DD-PBE0 on r²SCAN geometries predicts that amorphous Zn2SiO4 with one added Mo atom (charge 0, mean over cells) (remark: not checked against measurements; a learned potential made the glass; charge or spin leaves the guest in some cells; an electronic state is unsure; a saddle is unconfirmed; a lower path may be missing) has a migration barrier over 10 Å from the lowest-energy site of 2.67 eV.

DFT-r2SCAN predicts that an extra Pd atom in hydrogenated amorphous silicon carbonitride (SiCN:H) with 39% H (charge 0, mean over cells) (remark: not checked against measurements; the glass is a bond-switching model) has a migration barrier over 10 Å from the lowest-energy site of 1.61 eV.

PBEsol on r²SCAN geometries predicts that amorphous La2O3 with one added Ba atom (charge +2, mean over cells) (remark: not checked against measurements; a learned potential made the glass; the glass settles at the lowest site, which raises the barrier; a lower path may be missing) has a migration barrier over 10 Å from the lowest-energy site of 3.91 eV.

DD-PBE0 on r²SCAN geometries predicts that one extra Mn atom in porous carbon-doped silicon oxide (SiCOH) with two methyl groups for each three Si (charge 0, mean over cells) (remark: not checked against measurements; the glass is a bond-switching model) has a migration barrier over 10 Å from the lowest-energy site of 2.44 eV.

HSE06 on r²SCAN geometries predicts that an interstitial Ir atom in a-SiOₓ (x = 1.5) (charge +1, mean over cells) (remark: not checked against measurements; the glass is a bond-switching model; an electronic state is unsure; a lower path may be missing) has a migration barrier over 10 Å from the lowest-energy site of 4.75 eV.